## tetragonal ordered ZnSe<sub>0.5</sub>Te<sub>0.5</sub> (space group P4/mmm)
PET-OMat-S (machine-learned potential) results
frequency of the lowest Γ-point optical mode (negative values denote imaginary frequencies): -83.26 cm⁻¹